Within r2SCAN, a (100) film of Ba2TiSe4 (about 7 Å thick (on the ordered crystal's own axes), with Te for the outermost Se) (remark: doubtful: the smearing may have much effect on the result) is found to have a net magnetic moment μ of 0.0 Bohr magnetons per atom. An ultrathin sheet of CrSiTe3 in R-3, No. 148 (number of layers: 2) was studied in rev-vdW-DF2, where its net magnetic moment μ equals 0.6 Bohr magnetons per atom. A (010)-oriented film of IrMn2 (about 7 Å thick, with ruthenium in place of the outermost iridium) was studied in PBEsol (remark: doubtful), where its net magnetic moment μ equals 1.1 Bohr magnetons per atom. Within HSE06, a (100)-oriented film of Co4MnNi4 (about 11 Å thick, orientation given in the ordered crystal's axes, with palladium in place of the outermost nickel) is found to have a net magnetic moment μ of 1.6 Bohr magnetons per atom. Within r2SCAN+rVV10, the (001) surface of FeCo4Ni4 in I4/mmm (3.5 Å film) is found to have a net magnetic moment μ of 1.6 Bohr magnetons per atom. Within r2SCAN, a (001) film of Fe2PdNi6 (about 7 Å thick (on the ordered crystal's own axes), with Pt for the outermost Ni) is found to have a net magnetic moment μ of 1.2 Bohr magnetons per atom. Within r2SCAN, the (101) surface of CdCoOS in P4/nmm (10.2 Å film) is found to have a net magnetic moment μ of 0.8 Bohr magnetons per atom. Within HSE06, Br5ClCs2Ir in I4mm, No. 107 is found to have a net magnetic moment μ of 0.1 Bohr magnetons per atom. A (110)-oriented surface of FeHf3Rh2 in P4/mmm, No. 123 (thickness t = 8.8 Å) was studied in PBEsol, where its net magnetic moment μ equals 0.0 Bohr magnetons per atom. Ba3MnO9Ti2 in P-3m1, No. 164 was studied in PBEsol+SOC, where its net magnetic moment μ equals 0.2 Bohr magnetons per atom. Within HSE06, a (100)-oriented surface of CoFePd2 in I4/mmm, No. 139 (thickness t = 3.7 Å) (remark: doubtful: the cells may be in different spin or electronic states, so their differences needn't come from the stated change) is found to have a net magnetic moment μ of 1.6 Bohr magnetons per atom. The (110) surface of RuNbO4 in I41md (7.2 Å film) was studied in HSE06, where its net magnetic moment μ equals 0.2 Bohr magnetons per atom.